amorphous InGaZnO4 of low density (5.53 g/cm³), O atom (neighbours Ga at 1.83 Å (which has 4 O), Zn at 2.05 Å (5 O), Zn at 2.20 Å (5 O), In at 2.27 Å (6 O); 3.55 Å from the defect) at an O vacancy (charge +2; the missing O was bonded to 1 In, 2 Ga and 1 Zn; nearest metals In at 2.4 Å, Ga at 2.5 Å, Zn at 2.5 Å, Ga at 2.7 Å and Ga at 3.3 Å) by DFT (r2SCAN) (remark: not checked against measurements; a learned potential made the glass; without the cell's charged background, about 0.2 eV higher per unit of positive charge; with the core hole its sign may differ) => initial-state O 1s binding-energy shift (relative to its element's mean in the defect-free film) 0.19 eV, initial-state O 1s binding-energy shift (relative to the same atom without the defect) 0.63 eV
quartz (SiO2) (P3221, No. 154), pair made of the Si vacancy and C replacing Si, charge 0, C1 symmetry, local vibrational mode: the highest of 5, in a phonon gap by DFT (r2SCAN) (remark: its lab check passed, but had no case like this; may depend on the cell's size and k-points) => isotope shift of the harmonic wavenumber (¹³C in place of ¹²C at the defect's C) -14.7 cm-1, isotope shift of the harmonic wavenumber (¹⁸O in place of ¹⁶O at a nearby O) -20.2 cm-1
third transition state in the aqueous cleavage of the Si-O bond of SiF3-OB(OH)3⁻ (a cluster model of borosilicate glass) by F⁻, 3 further explicit waters, etchant at 1 mol/L, associative path; at this point: 2 H transfers by B3LYP-D4/C-PCM (remark: continuum solvation is poor at so high a charge) => Si-O distance (bond to the leaving group) 1.759 Å, magnitude of the imaginary frequency 933 cm-1
sphalerite-type GaN with Ca and Zr occupying 8.33% and 8.33% of the cation sublattice, respectively, stress-free, one quasi-random Ga40Ca4Zr4N48 cell by DFT-LDA (remark: not checked against measurements) => lattice constant a 4.552 Å